Simulation summary

With DFT-HSE06, we obtain for Na on Ge's site in zinc-blende GeSi in F-43m a shortest Na–Si separation, defect charge +1 of 2.73 Å, an off-center displacement of Na (charge state +1) of 0.83 Å, a shortest Na–Si separation, defect charge 0 of 2.79 Å and an off-center displacement of Na (charge state 0) of 1.06 Å.